Computed values

We ran r²SCAN on ZnAlAsS in #31 and found that its volume is 21 Å³/atom.
We ran HSE06 on YPtSbO6 in #163 and found that its computed least direct gap is 4.24 eV.